First-principles data

MoHf2O6 in C2/m; GGA-PBEsol; formation energy: -2.89 eV atom⁻¹
GaVO3(10-10) slab in P63/mmc, d_slab = 8.2 Å; GGA-PBEsol; magnetic moment: 0.40 Bohr magnetons per atom
Ni2PtMo in Pnma; r2SCAN+SOC; D(E) averaged from about 0.4 eV below to about 0.4 eV above E_F: 0.750 states/eV per atom
SnAu4Mg3 in Im-3m; r²SCAN; D(E) averaged from about 0.4 eV below to about 0.4 eV above E_F: 0.268 states/eV per atom